Calculated properties

| crystal | space group | case | functional | remark | result |
|---|---|---|---|---|---|
| the product complex of the gas-phase ligand exchange InF3 + Si2H6 → InHF2 + SiH3SiH2F | - | singlet | PW6B95-D3(BJ)//ωB97X-D3(BJ) | not checked against measurements | relative enthalpy at 298 K (vs. separated reactants) -159.6 kJ mol⁻¹ |
| vacancy-compensated Nd-doped Pca2₁ ZrO₂, Nd on 6.25% of cation sites and vacancies on 1.56% of O sites | - | Zr₃₀Nd₂O₆₃ SQS (one configuration), (111) film, in-plane strain 0% biaxial, single domain, long axis labelled 1, polarization axis labelled 3 with its sense taken from the fluorite parent | DFT (PBEsol) | not checked against measurements | 33 component of the piezoelectric stress tensor e -1.53 C/m²; 31 component of the piezoelectric stress tensor e -1.34 C/m²; 32 component of the piezoelectric stress tensor e -1.74 C/m²; 15 component of the piezoelectric stress tensor e -0.23 C/m²; 24 component of the piezoelectric stress tensor e 0.76 C/m² |
| W at the Σ5 (310)[001] symmetric tilt grain boundary in fcc Rh | - | most stable site, one solute atom per 0.91 nm² | r2SCAN meta-GGA | - | minimum W-Rh distance from the solute 2.60 Å; Bader partial charge of the W impurity atom 1.21 e; V_Vor(W solute) 13.5 Å³ |
| gas-phase EI fragmentation pathway AlCl(SH) + e⁻ → Al(SH) + Cl⁺ + 2e⁻ | - | - | r²SCAN-D4//ωB97X-D3(BJ) | not checked against measurements | thermodynamic energy threshold E_thr at 0 K 16.67 eV |
| single hafnium atom substituted into the niobium lattice 4.6 Å beneath the (110) face | - | - | r²SCAN+rVV10 on rescaled rev-vdW-DF2 geometries | the same calculation in rev-vdW-DF2 missed its lab check on pure metals | reaction energy ΔE for host + Hf(s) → Hf-substituted host + Nb(s) 0.25 eV |
| reaction of SiF₃(N(SiH₃)₂) with HCl in water to yield SiF₃Cl and SiH₃(NHSiH₃) | - | 1 mol dm⁻³ in pure water, undissociated forms, no explicit solvent | ωB97M-V/C-PCM//B3LYP-D4 | checked against only a few measurements | ΔG_rxn at 25 °C -5.1 kJ mol⁻¹ |
| gas-phase EI fragmentation pathway CoH(CO)₄ + e⁻ → Co(CO)₄ + H⁺ + 2e⁻ | - | - | PBE0-D3(BJ)//ωB97X-D3(BJ) | not checked against measurements; the double hybrid and the other functionals disagree | thermodynamic energy threshold E_thr at 0 K 16.07 eV |
| SiC | P6₃mc | substitutional Se on the Si site at the (5,3) triple Shockley stacking fault on the (0001) plane, polytype: 4H, Zhdanov order: towards the Si face, charge: 0, reference: same defect at the cubic site in bulk | r²SCAN (VASP) | not checked against measurements; a lower structure may be missing | site energy E_site in cubic (ABC) stacking at a distance of 0.9 Å from the central plane of the fault in the anion-face direction 0.051 eV; relative energy of the site with local hexagonal stacking 1.6 Å from the fault midplane on the cation-face side 0.208 eV; site energy E_site in cubic (ABC) stacking at a distance of 3.5 Å from the central plane of the fault in the anion-face direction 0.061 eV; site energy at 4.1 Å from the fault center toward the cation face (cubic stacking) -0.032 eV; relative energy of the site with local hexagonal stacking 14.2 Å from the fault midplane on the cation-face side 0.286 eV |
| NH₂/H-terminated Si(100)-(2×1) (one of each per dimer, all NH₂ on the same side of the dimer row) | - | - | HSE06 ΔSCF on r²SCAN+rVV10 geometries | - | interior Si 2p3/2 XPS peak position (ca. 6 Å deep) on a vacuum-referenced binding-energy scale calibrated with one measured line 103.36 eV |
| elementary step cyclo[CCH(O)CHCHCHCH]* → cyclo[CCH(O)CCHCHCH]* + H* on the Mo(111) surface | - | - | harmonic transition-state theory on rev-vdW-DF2 | this method missed its lab check on barriers | log10 k_fwd (s⁻¹) at 200 °C 5.6; log10 k_fwd (s⁻¹) at 300 °C 7.0; log10 k_fwd (s⁻¹) at 400 °C 8.0; 300 °C reverse rate constant per site at unit coverages, log10(k/s⁻¹) 4.4 |
| gaseous RhCp(chd) | - | name: (1,3-cyclohexadiene)(cyclopentadienyl)rhodium | PBE0-D3(BJ)//ωB97X-D3(BJ) | not checked against measurements | vertical ionisation energy (VIE) 7.09 eV; adiabatic IP 6.58 eV |
| alpha-quartz GeO₂ | P3₁21 | N-for-O substitution, charge 0, spin 1/2, about C1 symmetry, nucleus: O with 2 Ge at 1.74 Å, 2.96 Å from the atom with the most spin | HSE06 hybrid DFT | - | isotropic part of the ¹⁷O hyperfine tensor -3.77 MHz; ¹⁷O anisotropic HFCC A_aniso (A∥ = A_iso + 2A_aniso) -1.26 MHz; quadrupolar coupling constant χ of oxygen-17 -7.66 MHz; quadrupole asymmetry parameter 0.55; site spin magnetisation (Voronoi-cell integration) 0.006 electrons; atomic p spin population ρ_p (PAW sphere) 0.005 electrons |
| gas-phase reaction MoOF4 + Si(OOH)(OSiH3)3 → Mo(OOSi(OSiH3)3)(OH)F4 | - | second reactant: a molecular model of a hydroperoxide; surface modeled: silica | ωB97M-V//ωB97X-D3(BJ) | another of the model's groups binds in the highest saddle, which may lie too low | quantum tunnelling correction factor at 100 °C from the Eckart model for the highest transition state 4.2; quantum tunnelling correction factor at 200 °C from the Eckart model for the highest transition state 2.3; quantum tunnelling correction factor at 300 °C from the Eckart model for the highest transition state 1.7; quantum tunnelling correction factor at 400 °C from the Eckart model for the highest transition state 1.5 |
| amorphous Al₂O₃ surface at a coverage of 7.2 F atoms per nm² | - | F atom (in F6Mo; bonded to Mo; one of 2 alike) of reacted MoF6 (turned into F6MoO (with O from the slab, on Al)), surface coverage 0.90 nm⁻² | r²SCAN on r²SCAN+rVV10 geometries | one small patch, and a learned potential made the glass; the surface is metastable, as it has a lower form; other products may be lower | F Bader charge (ground state) -0.53 e |
| zinc-blende Si₀.₅Ge₀.₅ | F4̄3m | S-for-Si substitution, atomically ordered alloy, global-minimum geometry for each charge state q | DD-r²SCAN | not checked against measurements | V_rel (q = +1, E_F = VBM) 4.5 Å³; ΔV_rel (q = +1, E_F = E_C) 1.8 Å³; linear strain dependence of the formation energy under in-plane biaxial tension on (001), defect charge +1, Fermi level pinned at the valence band edge -31 meV/%; slope of defect formation energy vs. tensile strain, uniaxial stress along [110], charge +1, Fermi level at the valence band edge -15 meV/% |
| amorphous InGaZnO4 (cooled at 270 K/ps) | - | O atom (bonded to 1 In, 2 Ga and 1 Zn at 1.92 to 2.23 Å), defect-free, quenched sample 1 | r²SCAN with semicore states | such values missed their lab check; a learned potential made the glass | nuclear quadrupole coupling constant C_Q of ¹⁷O -2.47 MHz |